MS-B86bl run on beta-CoB₄O₇, spins ferromagnetic finished: maximum local spin moment = 2.709 μ_B
r2SCAN run on Zr8Rh [I4/mmm], on the lattice of Nb8Rh finished: ⟨d_NN⟩ = 2.786 angstrom, avg. NN distance at the Zr site (14 neighbors) = 3.024 angstrom
PBEsol run on Ba3CaSn2O9 [P-3m1], -3% biaxial strain in the (10-10) plane finished: cell volume per atom = 14.6 Å^3/atom
PBEsol run on Li₂SrSe₂ [#164] finished: static dielectric constant ε_0 = 9.4
vdW-DF2 run on Hf₂InC MAX phase, -3% uniaxial strain along [1-100] finished: average DOS within approximately ±0.2 eV of the Fermi level = 0.257 states/eV per atom
MACE-MPA-0 (machine-learned potential) run on AgAuIn₄ [#51] finished: cell volume per atom = 24.3 Å^3/atom
r2SCAN run on MgLa₃O [#221], at 2 GPa finished: average DOS within approximately ±0.2 eV of the Fermi level = 0.704 states/eV per atom
r2SCAN+D3(BJ) run on HfSnSe₄ [#164], +2% biaxial strain in the (0001) plane, other dimensions held (remark: without LO-TO splitting) finished: highest-frequency Γ mode without LO–TO splitting = 253 1/cm